Calculated properties

Task: estimate the DD-RSH-CAM result for a Cl_{P} center in InAl3P4 in P-43m (atomically ordered alloy).
Answer: minimum Cl–Al interatomic distance in charge state +2 2.61 Å, off-center displacement of Cl (charge state +2) 0.04 Å, minimum Cl–Al interatomic distance in charge state 0 2.31 Å and off-center displacement of Cl (charge state 0) 1.04 Å